Calculated properties

r2SCAN predicts that zincblende MgTe (-2.4% uniaxial strain along [001]) has a strain energy of 1.246 meV atom⁻¹ and a stress along the uniaxial loading direction (positive for tension) of -0.500 GPa.

LDA predicts that Cu2CaCl4 (P-42m) has an effective mass of electrons of 0.35 m0.

r²SCAN+SOC gives tetragonal Au2Mg3Sc2Zn (P-4m2) (remark: doubtful: it includes the strain energy of another functional's geometry) a heat of formation of -0.54 eV atom⁻¹.

AM05 predicts that monoclinic N3VW2 (Cm) (remark: doubtful: it includes the strain energy of another functional's geometry) has a heat of formation of -0.82 eV atom⁻¹.

r2SCAN gives tetragonal Al4Ta (I4/m) a volume of 16.0 Å³/atom.

r2SCAN gives hexagonal NW2 (P6_3/mmc) (+4.5% biaxial strain in the (10-10) plane) a lowest zone-center optical phonon frequency (negative if imaginary) of 45.66 cm-1.

optB88-vdW predicts that monoclinic Cd2Pb2S3Te (Pm) has a heat of formation of -0.54 eV atom⁻¹.

r²SCAN+D3(BJ)-ATM predicts that rhombohedral Al2HfMgO6 (R3) has a relative permittivity εr (electronic contribution, averaged over directions) of 3.538, a directionally averaged long-wavelength refractive index of 1.881 and a birefringence (ne − no) of -0.045.